Calculations on Fr2K2OCl2 (space group I4/mmm, No. 139) with optPBE-vdW yield an incompressibility of 16 GPa.
Calculations on Tl2PdCl3Br (space group Amm2) (+1.6% uniaxial strain along [001], other dimensions held) with PBEsol yield a ΔE vs. the undeformed cell of 0.573 meV atom⁻¹ and a uniaxial stress (+ tensile, − compressive) of 0.381 GPa.
With r2SCAN, we obtain for LuScAs2O8 (space group I-4m2) a calculated lowest direct bandgap of 4.666 eV.
With PBEsol, we obtain for PtCo4Pd (space group P2/m) a calculated band gap Eg of 0.00 eV.